{"compound": "monoclinic (P21/c) HfO2 with Al on 12.5% of the cation sites, Ce on 6.25% of the cation sites and compensating vacancies on 3.12% of the O sites", "system": "stress-free, one quasi-random Hf26Al4Ce2O62 cell", "method": "HSE06", "remark": "not checked against measurements", "mean optical permittivity": 4.20}
{"compound": "the gas-phase dissociative electron attachment e⁻ + CF3CH2I → CF3CH2⁻ + I", "system": "parent molecule: 1,1,1-trifluoro-2-iodoethane", "method": "PBE0-D3(BJ)//ωB97X-D3(BJ)", "remark": "not checked against measurements", "thermochemical threshold energy at 0 K [eV]": 0.97}
{"compound": "a free-standing (111) film of 2 cation layers cut from monoclinic (P21/c) Hf0.5Zr0.5O2", "system": "Hf and Zr in alternate planes, with 4 × (O replaced by 2 F) on each face per 49 Å² cell", "method": "r²SCAN on r²SCAN+rVV10 geometries", "remark": "not checked against measurements; it may have no barrier to the lower form; only metastable", "surface energy (mean of both faces, relative to the crystal and free HF and H2O at 0 K) [J/m2]": -0.88, "energy relative to the bulk monoclinic (P21/c) phase and free HF and H2O at 0 K [meV per cation]": -668.8, "energy change from the bare film (per O replaced by 2 F, taking up HF and giving off H2O, negative if favorable) [eV]": -1.725, "magnitude of the difference between its faces' vacuum levels [eV]": 0.03}
{"compound": "bare (10-10) face of GaN", "system": "C atom (in C2H5O; bonded to 3 H and C) of reacted EtOH (split into C2H5O (on Ga) and H (on N)), adsorbed at a surface density of 1.01 × 10¹⁴ per cm²", "method": "r²SCAN ΔSCF on r²SCAN+rVV10 geometries", "remark": "its lab check passed, but had no case like this; other products may be lower", "core-level C 1s binding energy (from the vacuum level of the adsorbate-free surface, calibrated to one measured line) [eV]": 289.42}
{"compound": "Al2O3 on InAs(001) with In termination", "system": "O atom (bonded to 1 Al at 1.71 Å and 1 In at 2.01 Å with an angle of 140°; 0.1 Å into the InAs from the interface) in a stack", "method": "r²SCAN ΔSCF on HSE06 geometries", "remark": "atoms' shifts narrowly missed their lab check; one small model of the interface; includes this model's interface dipole", "core-level O 1s binding-energy shift (relative to the mean line inside the amorphous Al2O3) [eV]": -2.15}
{"compound": "α-cristobalite SiO2(101) with 4.9 single silanols per nm²", "system": "reaction O-SiH2(NEt2)* + NH2 → O-SiH2(NEtCHMe)* + NH3 (hydrogen abstraction by a radical; following O-H* + SiH2(NEt2)2 → O-SiH2(NEt2)* + HNEt2; the grafted Si is bonded to one O of the surface), 1.63 nm² cell", "method": "r²SCAN+rVV10", "remark": "not checked against measurements; depends by tenths of an eV on whether the radical is hydrogen-bonded; depends on whether the radical takes a hydrogen bond", "activation barrier (from the adsorbed state) [eV]": 0.07, "transition-state energy (relative to the separated reactants) [eV]": -0.08, "reverse barrier (from the adsorbed products) [eV]": 0.77, "overall barrier (largest rise from any state to a later one, desorption included) [eV]": 0.16}
{"compound": "reaction 2 Al(CH3CH(CH2)CH3)3(g) + IrCp(CO)2(g) → IrAl(s) + AlCp(g) + 6 CH3C(CH2)CH3(g) + 2 CO(g) + 3 H2(g)", "method": "rev-vdW-DF2", "remark": "this method missed its lab check, putting depositions too far uphill", "electronic reaction energy [eV]": 4.19, "reaction free energy with each gas at 1 bar (200 °C) [eV]": -3.04, "reaction free energy with each gas at 1 bar (300 °C) [eV]": -4.34, "reaction free energy with each gas at 1 bar (400 °C) [eV]": -5.64}
{"compound": "reaction of NbO(OH)2-NHNbO(OH)2 (a model cluster for the oxidized niobium nitride surface) with H2O2 in water that breaks the Nb–N bond without O–O cleavage", "system": "pathway with the entering group first bound to the metal, at 1 M etchant with 3 more explicit waters", "method": "LC-ωPBE-D3(BJ)/SMD//B3LYP-D4", "remark": "this method missed its lab check; no saddle was found, so a constrained structure stands in for it; in ωB97M-V/SMD it lies below a neighboring minimum, so is no barrier from that side; includes the metal's uptake of water; the metal may hold too few waters; forms with a further bridge, which can be much lower, were left out", "Gibbs energy of the third transition state relative to the separated reactants (Nb-N breaks, 25 °C) [kJ/mol]": -38.6}
{"compound": "Mo(110) (clean surface)", "system": "reaction GaMe3 → GaMe2* + Me* (GaMe3 = trimethylgallium) at a full inhibitor layer of (dimethylamino)trimethylsilane (bound by SiMe3(NMe2) → SiC5H14N* + ½ H2; 2.0 per nm²), less one molecule per cell,, supercell area of 1.54 nm²", "method": "rev-vdW-DF2//r²SCAN+rVV10", "remark": "not checked against measurements", "reaction energy (from the separated reactants to the adsorbed products) [eV]": -2.59}
{"compound": "amorphous ternary oxide containing indium and gallium in a mole ratio of 1 to 1", "system": "Ga atom (bonded to 4 O; 2.89 Å from the defect) at an O vacancy (charge +2; the missing O was bonded to 1 In and 3 Ga; nearest metals In at 2.0 Å, Ga at 2.3 Å, Ga at 2.5 Å, Ga at 2.6 Å and Ga at 2.9 Å)", "method": "LAK on r²SCAN geometries", "remark": "such values missed their lab check; a learned potential made the glass", "quadrupole coupling C_Q of ⁷¹Ga [MHz]": 32.9}
{"compound": "individual Cu atom on an uncovered GaAs(110) substrate", "method": "transition-state theory on PBEsol with r²SCAN+rVV10's prefactor", "remark": "the same calculation in r2SCAN+rVV10 missed its lab check on barriers; the adatom is metastable, as it's lower once it enters or rearranges the surface", "rate per path of hopping in the easiest direction (25 °C) [s⁻¹]": 1.2e+11}
{"compound": "SiF2I2(ads) → SiFI2(ads) + F(ads) on CoSi(100) with mixed Co/Si termination", "method": "harmonic transition-state theory on rev-vdW-DF2", "remark": "this method missed its lab check on barriers; only an estimate, as no saddle converged", "log10 of the forward rate constant in s⁻¹ (200 °C)": 6.7, "log10 of the forward rate constant in s⁻¹ (300 °C)": 7.8, "log10 of the forward rate constant in s⁻¹ (400 °C)": 8.5, "log10 of the backward rate constant in s⁻¹ (300 °C, per site at unit coverages)": -2.2, "log10 of the reaction probability per collision from the gas (300 °C)": 0.0}
{"compound": "beta-Si3N4", "system": "complex formed by a Si-on-N antisite defect and a N monovacancy, charge state -3, total spin 1/2, N sites with CN = 3 (avg. N–Si 1.74 Å) and CN = 3 (avg. 1.74 Å), point group ≈ C1", "method": "DD-PBE0 on HSE06 geometries", "net spin on all the N atoms [electrons]": 0.27, "net spin on all the Si atoms [electrons]": 0.73}
{"compound": "oxygen vacancy near the a-HfO2/a-InGa3Zn2O8 interface", "system": "d = 0.7 Å from interface 1 into a-InGa3Zn2O8, first shell 1 Ga / 1 Hf / 1 Zn", "method": "HISS", "remark": "one site in one model; the glass itself may hold the carrier; a nearby site is lower; a lower state of another sort isn't counted; not converged with the cell's size; a lower structure may be missing; the same calculation in HSE06 missed its lab check", "transition level above valence band of amorphous InGa3Zn2O8 (+2/0) [eV]": 3.67}
{"compound": "bare Ni(100) slab", "system": "surface Ni atom (bonded to 12 Ni; 1.7 Å below the surface's top heavy atom; one of 16 alike)", "method": "r²SCAN ΔSCF on r²SCAN+rVV10 geometries", "remark": "its calibration, in a metal, may not carry over; about the mean of a spin-split line", "core-level Ni 2p3/2 binding energy (from the Fermi level, calibrated to one measured line) [eV]": 852.12}
{"compound": "the aqueous cleavage of the Si-N bond of SiH2(NH2)-NHSiH3 (a cluster model of hydrogen-rich nitride or polysilazane) by HF with H3O⁺", "system": "3 further explicit waters, etchant at 1 mol/L, its parts already together, associative path", "method": "PBE0-D3(BJ)/SMD//B3LYP-D4", "remark": "this method missed its lab check; no saddle was found, so a constrained structure stands in for it", "Gibbs energy of the first transition state relative to the separated reactants (Si-O forms, 25 °C) [kJ/mol]": -6.8, "Gibbs energy of the fifth transition state relative to the separated reactants (Si-N breaks, 25 °C) [kJ/mol]": -61.1}
{"compound": "wurtzite AlN with Gd on 25% of the cation sites", "system": "stress-free, one quasi-random Al36Gd12N48 cell", "method": "r²SCAN+rVV10", "remark": "this method missed its lab check", "electromechanical coupling kt² [%]": 8.7}
{"compound": "C-type Sc2O3", "system": "B-for-O substitution", "method": "r2SCAN", "remark": "this charge state isn't settled", "distance from the B atom to its nearest neighbour, O (charge +5) [Å]": 1.48, "displacement of the B atom from the lattice site (charge +5) [Å]": 2.52, "distance from the B atom to its nearest neighbour, O (charge +2) [Å]": 1.39, "displacement of the B atom from the lattice site (charge +2) [Å]": 2.13, "distance from the B atom to its nearest neighbour, O (charge 0) [Å]": 1.45, "displacement of the B atom from the lattice site (charge 0) [Å]": 1.39}
{"compound": "amorphous In2O3", "system": "O atom (bonded to 3 In at 2.08 to 2.30 Å), defect-free, quenched sample 3", "method": "r2SCAN", "remark": "such values missed their lab check; a learned potential made the glass; the sign means little, as η is near 1", "quadrupole coupling C_Q of ¹⁷O [MHz]": 5.84, "field-gradient asymmetry η": 0.93}
{"compound": "H interstitial in amorphous In-Ga-Zn-O (In:Ga:Zn = 2:2:1)", "system": "168-atom model no. 5", "method": "HSE06", "remark": "a learned potential made the glass; not checked against measurements; the RPA puts such levels lower in energy; the trap may ionise in a larger cell", "transition level below conduction band (+1/-1, between each charge's most stable site) [eV]": -0.80}
{"compound": "HfO2:Ba (Pca2₁, 3.12% cation-site substitution, 1.56% of O sites vacant for charge balance)", "system": "zero stress, one Hf31BaO63 special quasirandom structure (SQS)", "method": "r²SCAN+rVV10", "remark": "not checked against measurements", "lattice constant a [Å]": 5.253, "lattice constant b [Å]": 5.019, "lattice constant c [Å]": 5.071}
{"compound": "gas-phase reaction e + MnOCl2 → MnOCl⁺ + Cl + 2e with rearrangement of the fragment ion", "method": "PBE0-D3(BJ)//ωB97X-D3(BJ)", "remark": "not checked against measurements; a ground state's spin is unsure", "thermochemical threshold energy at 0 K [eV]": 12.79}
{"compound": "amorphous In-Ga oxide (In:Ga = 1:2)", "system": "Ga atom (with a share of the trapped electrons; neighbours O at 1.88, 1.88 and 1.92 Å; nearest metal In at 2.68 Å; 1.49 Å from the defect) at an O vacancy (charge 0; the missing O was bonded to 2 In and 2 Ga; nearest metals Ga at 1.5 Å, In at 1.9 Å, In at 2.3 Å, Ga at 2.5 Å and Ga at 3.4 Å)", "method": "r2SCAN", "remark": "a learned potential made the glass", "gain of s electrons in the atom's sphere (relative to the same atom without the defect)": 0.09}
{"compound": "amorphous In-Ga-Zn-O (In:Ga:Zn = 4:2:3)", "system": "In atom (bonded to 5 O at 2.10 to 2.41 Å), non-defective cell, melt-quench realization 2", "method": "HSE06 on r²SCAN geometries", "remark": "such values missed their lab check, which had only other elements; a learned potential made the glass; the sign means little, as η is near 1", "quadrupole coupling C_Q of ¹¹⁵In [MHz]": 272}
{"compound": "gas-phase dissociation W(vinyl)F5⁻ → W(vinyl)F4 + F⁻", "method": "ωB97M-V//ωB97X-D3(BJ)", "remark": "not checked against measurements", "dissociation energy at 0 K [eV]": 3.84}
{"compound": "wurtzite-structure Al0.75Sc0.25N containing 8.33 at.% magnesium and 8.33 at.% zirconium relative to total cations", "system": "zero stress, one Al28Sc12Zr4Mg4N48 special quasirandom structure (SQS), single-domain", "method": "PBEsol", "remark": "not checked against measurements", "piezoelectric constant e33 [C/m²]": 3.02, "piezoelectric constant e31 [C/m²]": -0.79, "piezoelectric constant e15 [C/m²]": -0.26, "piezoelectric constant e31,f of a clamped film [C/m²]": -3.25}
{"compound": "amorphous In-Ga-Zn oxide (In:Ga:Zn = 2:1:2)", "system": "O atom (bonded to 2 In and 2 Zn at 1.99 to 2.17 Å), defect-free, quenched sample 2", "method": "HSE06 on r²SCAN geometries", "remark": "such values missed their lab check; a learned potential made the glass", "quadrupole coupling C_Q of ¹⁷O [MHz]": -2.18}
{"compound": "Ta", "space_group": "Im-3m", "system": "Cl at an interstitial site, at 1 bar Cl2, assuming no compound formation", "method": "r²SCAN+rVV10 on rescaled r²SCAN geometries", "remark": "not checked against measurements", "log10 of the solubility in Cl atoms per host atom (100 °C)": -22.4, "log10 of the solubility in Cl atoms per host atom (400 °C)": -14.4, "log10 of the solubility in Cl atoms per host atom (800 °C)": -10.7}
{"compound": "CH* adlayer on Mo–Si-terminated tetragonal MoSi2(110)", "system": "A = 1.25 nm²", "method": "r²SCAN+rVV10//rev-vdW-DF2", "remark": "not checked against measurements; the surface itself rearranges; may be far too high, as forms that rebuild the surface were set aside", "mean formation energy per adsorbate (9.6 per nm², against CH4(g) and H2(g)) [eV]": 1.72}
{"compound": "the reaction Ru(cyclo[CH2CHCHCHCHCH])* → Ru* + cyclo[CH2CHCHCHCHCH]* on Ru(0001) precovered with 9.8 O per nm²", "system": "1.02 nm² cell", "method": "rev-vdW-DF2", "remark": "this method puts whole depositions too far uphill; the layer rearranges into a higher form than its reference, and a lower one may exist; an adsorbed state may be short-lived", "reaction energy (each species adsorbed separately) [eV]": 0.87}
{"compound": "fluorinated m-HfO2(-111) slab with 18.3 F atoms per nm² of surface", "system": "surface F atom (bonded to 2 Hf; 0.4 Å below the adsorbate-free surface's top heavy atom; one of 2 alike) beside intact adsorbed aniline, adsorbed at a surface density of 0.76 × 10¹⁴ per cm²", "method": "PBEsol ΔSCF on r²SCAN+rVV10 geometries", "remark": "its lab check passed, but had no case like this; the surface is metastable, as it has a lower form; a bond of the surface opens", "core-level F 1s binding energy (from the vacuum level of the adsorbate-free surface, calibrated to one measured line) [eV]": 692.02}
{"compound": "B2 CdY", "system": "at the r2SCAN equilibrium geometry", "method": "LAK", "ballistic conductance per area (across the (001) plane) [×10¹⁵ S/m²]": 0.529, "ballistic conductance per area (across the (110) plane) [×10¹⁵ S/m²]": 0.593, "ballistic conductance per area (across the (111) plane) [×10¹⁵ S/m²]": 0.601}